Calculated properties

In on the Ru site in post-perovskite CaRuO3 (1 out of 6) was studied in DFT-HSE06, where its D(E) averaged from about 0.4 eV below to about 0.4 eV above E_F equals 0.258 states/eV per atom. Within CAM-B3LYP, Al on the Ga site (site 1 of 3) in In5Ga3P8 [#160] (doped with 16.7% aluminum) (remark: doubtful: differences from other cells or methods may come from unequal k-meshes, smearings or other settings) is found to have a theoretical largest energy gap near the Fermi level of 4.054 eV and a theoretical E_gap (HOMO-LUMO) of 4.054 eV. Within OFR2, Fe7Ni [#139] is found to have a D(E) averaged from about 0.4 eV below to about 0.4 eV above E_F of 0.777 states/eV per atom, a near-E_F spin polarization of -32.46 % and a largest on-site spin moment of 2.685 μB. Within DFT-r2SCAN, the (001) face of Sr2ZnO3 [#15] (d_slab = 17.7 Å) is found to have a conduction band minimum below the vacuum level of 1.95 eV. The (100) surface of HfNb5C4 [C2/m] (6.6 Å film) was studied in r²SCAN+SOC (remark: doubtful), where its D(E) averaged from about 0.2 eV below to about 0.2 eV above E_F equals 0.853 states/eV per atom. Within HISS, the (010) face of MgCdZn2Se4 [#8] (d_slab = 10.3 Å) is found to have a theoretical minimum direct band gap of 3.154 eV. Bi on the Sn site in BeSnPAs [#24] (1 out of 10) was studied in DFT-HSE06, where its theoretical E_gap (HOMO-LUMO) equals 0.426 eV, its M_tot per cell equals 1 μB and its largest on-site spin moment equals 0.116 μB. Within r²SCANh, SrV4O10 [P-1] (remark: doubtful) is found to have a theoretical largest energy gap near the Fermi level of 1.958 eV. Within MEAM (force field), the (100) face of Fe8Co [#139] (d_slab = 8.4 Å) is found to have a surface formation energy of 2.48 J/m2. Lu on the Sn site in Ta3Sn [#223] (1 out of 8) was studied in r²SCAN+D3(BJ)-ATM, where its energy of substitution equals 1.66 eV. TeAsCl [#186] was studied in PET-OMat-S+D3(BJ) (machine-learned potential), where its formation energy from the elements equals -0.45 eV/atom. The (100) face of YScInN3 [#129] (d_slab = 9.9 Å) was studied in DFT-r2SCAN, where its average nearest-neighbor distance equals 2.218 Å, its slab thickness d between the centres of the outermost atoms equals 8.382 Å and its minimum interatomic distance equals 2.124 Å. KNaPb2Br6 [R3] was studied in PBEsol+SOC, where its theoretical largest energy gap near the Fermi level equals 1.803 eV and its theoretical E_gap (HOMO-LUMO) equals 1.803 eV. Within DFT-PBEsol, neutral antisite Cr on the W sublattice in WCr2PtN [#123] (vs. pure elements, 40 atoms/cell) is found to have a formation energy E_f of -0.36 eV. Within DFT-PBEsol, Ti substituting for Nb (6-fold site) in Nb3Si2 [P4/mbm] (1 in 18) is found to have a D(E) averaged from about 0.4 eV below to about 0.4 eV above E_F of 0.584 states/eV per atom. Within DFT-PBEsol, a neutral O interstitial in CdZnS2 [Pmm2] (24-atom cell, from the pure elements) is found to have a formation energy E_f of -0.07 eV. Within GAM, Pt on the Co site (site 1 of 2) in orthorhombic Co2Si (1 out of 16) (remark: doubtful: it includes the strain energy of another functional's geometry) is found to have an energy of substitution of 0.27 eV. A neutral vacant Zn site (site 4 of 4) in ScHf3Zn8 [#156] (36-atom simulation cell) was studied in DFT-PBEsol, where its D(E) averaged from about 0.4 eV below to about 0.4 eV above E_F equals 0.905 states/eV per atom. Within DFT-PBEsol, the (11-20) face of TaNbC2 [#160] (d_slab = 6.2 Å) is found to have a theoretical bandgap of 0.00 eV. Within DFT-HSE06, a neutral vacant Ga site (site 2 of 4) in In2Ga6P7As [#8] (vs. pure elements, 32 atoms/cell) (remark: doubtful: it includes the strain energy of another functional's geometry) is found to have a formation energy E_f of 4.53 eV. A neutral vacant O site in AsOF [#33] (24-atom simulation cell) was studied in GW (G₀W₀@r²SCAN), where its theoretical largest energy gap near the Fermi level equals 5.194 eV and its theoretical E_gap (HOMO-LUMO) equals 5.194 eV. Within DFT-r2SCAN, neutral antisite Pd on the Sn sublattice in Pd6Sn2Te [#189] (27-atom simulation cell) is found to have a D(E) averaged from about 0.4 eV below to about 0.4 eV above E_F of 0.343 states/eV per atom. Within DFT-r2SCAN, Au2CuGa2 [#42] is found to have a D(E) averaged from about 0.4 eV below to about 0.4 eV above E_F of 0.292 states/eV per atom. Within DFT-r2SCAN, the (001) surface of ZrS2 [Fd-3m] (10.3 Å film) is found to have a theoretical minimum direct band gap of 1.008 eV. Within DFT (LDA), the (10-11) face of NbAu4 [#166] (d_slab = 10.0 Å) (remark: doubtful: it includes the strain energy of another functional's geometry) is found to have a surface formation energy of 1.83 J/m2. Within DFT-PBEsol, the (100) face of CaCoNiSi2 [#119] (d_slab = 3.9 Å) (remark: doubtful) is found to have a D(E) averaged from about 0.2 eV below to about 0.2 eV above E_F of 0.710 states/eV per atom. Within DFT-PBEsol, Ta on the Ti site (site 2 of 3) in HfTi3O8 [#8] (1 out of 9) is found to have a theoretical largest energy gap near the Fermi level of 2.484 eV and a theoretical E_gap (HOMO-LUMO) of 0.000 eV. Pb5SSe4 [#87] was studied in PET-OMat-S (machine-learned potential), where its volume equals 29.4 A^3/atom. Within DFT-r2SCAN, the (100) face of ZrNb2N [#129] (d_slab = 6.6 Å) is found to have an average nearest-neighbor distance of 2.279 Å, a slab thickness d between the centres of the outermost atoms of 5.077 Å and a minimum interatomic distance of 1.953 Å. Mo6SnSe8 Chevrel phase was studied in GFN1-xTB (tight binding), where its D(E) averaged from about 0.4 eV below to about 0.4 eV above E_F equals 0.918 states/eV per atom. A neutral vacant Hf site (next to 6 N) in Hf2Nb4CN5 [#156] (48-atom simulation cell) was studied in DFT-r2SCAN, where its average outward displacement of the defect's nearest neighbors equals 0.066 Å and its maximum change in position of a host atom equals 0.075 Å. The (100) face of HfZr2Ga2 [#127] (d_slab = 7.2 Å) was studied in DFT-r2SCAN, where its work function φ equals 3.78 eV.